Computed values

We ran RPBE//r²SCAN+rVV10 on the etch step *RuF3 + *F → RuF4(g) (the Ru is an adatom, and takes F from the terrace) on Ru(0001) with its terrace covered by 4.0 F per nm² (lateral cell area of 1.01 nm²) (remark: not checked against measurements; the open-shell product is less sure) and found that its overall reaction energy to the desorbed products is 2.79 eV.

We ran rev-vdW-DF2 on Si(CH₃)₂(OH)(ads) → Si(CH₃)₂(ads) + OH(ads) on Mo(110) (remark: not checked against measurements) and found that its reaction energy E_rxn, non-interacting separate adsorbates is -0.18 eV.

We ran rev-vdW-DF2 on *CH₂C(O)CHC(CH₂)O → *CH₂C(O)CHC(CH)O + *H over Pt(111) (remark: not checked against measurements) and found that its reaction energy E_rxn, non-interacting separate adsorbates is 0.14 eV.

We ran r²SCAN+rVV10 on the reaction HfCl4 → HfCl3* + Cl* on amorphous HfO₂ surface bearing 6.7 OH groups per nm² (lateral cell area: 1.19 nm²) (remark: not checked against measurements; one patch of a glass that a learned potential made) and found that its reaction energy before product desorption, relative to the separated reactants is -2.65 eV.

We ran r²SCAN+rVV10 on the reaction BH3(g) + H* → BH2* + H2(g) (exchange with a surface group; the two bonds swap partners) at a surface Ge atom on H-covered Ge(111) (1.25 nm² slab cell) (remark: not checked against measurements) and found that its reaction energy from separated reactants to separated products is -0.06 eV.

When the etch step HBr(g) → Br (on 1 Zr) + H (on 1 O) (HBr splitting its H-Br bond, starting over Zr and O) on fluorinated monoclinic ZrO2(-111), with 18.0 F per nm² (periodic slab with a lateral area of 1.33 nm²) is calculated with rev-vdW-DF2//r²SCAN+rVV10 (remark: not checked against measurements; a surface atom is also pulled from its site; the surface is metastable, as it has a lower form), the E(product) − E(separated reactants) is 0.81 eV.

When the surface reaction MoO₂Br₂(ads) + SiCl₃(ads) → MoO₂Br(ads) + SiBrCl₃(ads) on Si-terminated Mo₃Si(110) is calculated with rev-vdW-DF2 (remark: this method puts whole depositions too far uphill; an adsorbed state has a lower form, perhaps behind a barrier), the reaction energy E_rxn, non-interacting separate adsorbates is 1.42 eV.

We ran rev-vdW-DF2 on the reaction Rh(Me-amd)(CO)2* + H* → Rh(CO)2* + HMe-amd* on Rh(111) (HMe-amd: N,N'-dimethylacetamidine, Me-amd: N,N'-dimethylacetamidinate) (remark: this method puts whole depositions too far uphill) and found that its reaction energy E_rxn, non-interacting separate adsorbates is -0.05 eV.

We ran rev-vdW-DF2//r²SCAN+rVV10 on the etch step (*Cl)2(*N)GaCl → the surface without it + GaCl3(g) (GaCl3 leaving; once the site has reacted with 3 Cl2) on GaN(101̄0) (clean surface) (periodic slab with a lateral area of 0.99 nm²) (remark: not checked against measurements; it's only for a move to another site) and found that its reaction energy (to the adsorbed products, before desorption) is -0.88 eV.

When the reaction MoCl5 → MoCl4* + Cl* at a full inhibitor layer of 1,3-diisopropylimidazol-2-ylidene (bound by IiPr → IiPr*; 0.9 per nm²) on amorphous Al2O3 with 7.2 OH per nm² (1.11 nm² cell) is calculated with r²SCAN+rVV10 (remark: not checked against measurements; a product has no bond to the surface, and might desorb; a surface atom is drawn up, over an unknown barrier; one patch of a glass that a learned potential made; the slab has a lower form), the reaction energy before product desorption, relative to the separated reactants is -2.42 eV.

When the reaction O-AlMe2* + H2O + H2O → O-AlMe(OH)* + CH4 + H2O (co-reactant's ligand exchange; following O-H* + AlMe3 → O-AlMe2* + CH4; the grafted Al is bonded to one O and one OH of the surface) on α-cristobalite SiO₂(101) terminated by 4.9 non-geminal single silanol groups per nm² (1.63 nm² slab cell) is calculated with r²SCAN+rVV10 (remark: not checked against measurements), the reaction energy from separated reactants to separated products is -1.61 eV, the energy of the separated products relative to the separated reactants, at the best site found is -1.90 eV, the energy of reaction from isolated reactants to adsorbed products, before any product desorbs is -2.28 eV and the total desorption energy of the two gaseous products is 0.66 eV.

When AlF₃* → AlF₂* + F* on the Al-terminated Al₃Ti(110) surface is calculated with rev-vdW-DF2 (remark: this method puts whole depositions too far uphill), the reaction energy E_rxn, non-interacting separate adsorbates is 0.53 eV.